compound	system	functional	remark	result
N_i at the Σ5 (210)[001] STGB in NiAl (CsCl type)	2.73 solute atoms per nm²	LAK + Landauer transport	the same calculation in r2SCAN missed its lab check on pure metals' clean boundaries; may not be converged	RA_doped − RA_clean 0.244 fΩ m²; specific resistance (resistance × area) 1.10 fΩ m²; mean reflection coefficient for electrons 52.6 %; ballistic Landauer conductance per unit area 0.4800 ×10¹⁵ S/m²
AlCl₂(ads) on Al-terminated CuAl₂(001), θ phase	-	rev-vdW-DF2	-	shortest bond from adsorbate Al to surface Al 2.59 Å; shortest Cl–Al bond length between adsorbate and surface 2.40 Å; maximum Al-Cl bond length within the adsorbate 2.32 Å
gaseous FeF(CO)2	name: dicarbonylfluoroiron	ωB97M-V without VV10//ωB97X-D3(BJ)	a ground state's spin is unsure	molecular dipole moment 3.67 D
amorphous SiO2 with 4.1 Si-CH3 per nm²	N atom (in a molecule with no bond to the surface; bonded to 2 C) of intact adsorbed imidazole, coverage 0.69 per nm²	r2SCAN ΔSCF on r2SCAN+rVV10 geometries	not checked against measurements; one small patch, and a learned potential made the glass	core-level N 1s binding-energy shift (relative to N bonded to 2 C in gaseous imidazole) -1.30 eV; initial-state part of the N 1s shift (relative to N bonded to 2 C in gaseous imidazole) -0.31 eV; final-state (screening) part of the N 1s shift (relative to N bonded to 2 C in gaseous imidazole) -0.99 eV
gas-phase dissociative electron attachment e⁻ + Si(CH2SiMe3)Cl3 → SiCl3 + CH2SiMe3⁻	-	r2SCAN-D4//ωB97X-D3(BJ)	not checked against measurements	thermodynamic threshold energy at 0 K 3.03 eV
amorphous SiO₂ layer between (0001)-oriented ruthenium electrodes with an additional 1.1 oxygen atoms per square nanometre	O atom (bonded to 2 Si at 1.60 to 1.62 Å with an angle of 157°; 3.8 Å into the amorphous SiO2 from the electrode's outer plane) in a stack	PBEsol ΔSCF on r2SCAN geometries	atoms' shifts narrowly missed their lab check; one small model of the interface; the oxide's binding energies are probably too high	O 1s CEBE (zero at EF, scale calibrated to one measured line) 532.14 eV
aqueous reaction H2O + [SiF3(OB(OH)3)]⁻ → [B(OH)4]⁻ + SiF3(OH)	undissociated molecules at 1 mol/L in pure water, no explicit solvent	PBE0-D3(BJ)/SMD//B3LYP-D4	checked against only a few measurements	reaction free energy at 25 °C 25.8 kJ mol⁻¹
aqueous conversion of [Ta(HPO4)(OH)4(H2O)]⁻ (octahedral, singlet, ligand bound by 1 phosphoryl O, protonated at phosphoryl O) to [Ta(H2PO4)(OH)5]⁻ (octahedral, singlet, ligand bound by 1 phosphoryl O, protonated at phosphoryl O ×2)	balanced by liquid water; ligand, in any protonation state: phosphate	LC-ωPBE-D3(BJ)/SMD//B3LYP-D4 with no outer waters	not checked against measurements	change in standard Gibbs free energy at 25 °C 3.4 kJ mol⁻¹
the gas-phase dissociation SnMe(SiH3) → Sn(SiH3) + CH3	-	CCSD(T)//ωB97X-D3(BJ)	not checked against measurements	ΔE_diss(0 K) 2.28 eV
Zn/Mo co-doped rocksalt AlN with 12.5% Zn and 4.17% Mo on the cation sites	stress-free, one quasi-random Al40Zn6Mo2N48 cell	r2SCAN+rVV10	this method missed its lab check	energy relative to the wurtzite phase 304.8 meV per formula unit
wurtzite AlN with Sc on 25% of the cation sites, with the dopants filling adjacent basal planes in turn	stress-free, Al36Sc12N48 cell, uniform polarization reversal through the layered hexagonal structure	r2SCAN meta-GGA	-	½ΔP on switching, c-axis component 123.9 μC cm⁻²
two-atom system of uncharged Se and Ag in free space	lowest electronic state found, head-on collision, by centre-of-mass energy	scalar-relativistic MP2	not checked against measurements	minimum approach distance at an energy of 1000 eV 0.646 Å; minimum approach distance at an energy of 3000 eV 0.4631 Å